a mean-field microkinetic model on rev-vdW-DF2 (worse than guessing on published processes) gives ABC-type thermal ALD of Ir on Ir(111) (A = Ir(EtCp)(cod), B = O₂, C = NH₃) (doses: 10 Pa for 2 s then 100 Pa for 10 s then 100 Pa for 10 s, with 5 s purges, cod: 1,5-cyclooctadiene) (remark: this model missed its lab check; the model has no sink for the precursor's carbon, so any that stays limits growth; self-limited growth; the cycles swing, perhaps falsely, and their mean is taken) a net growth per cycle (GPC) of Ir at 300 °C of 0.17 atoms/nm².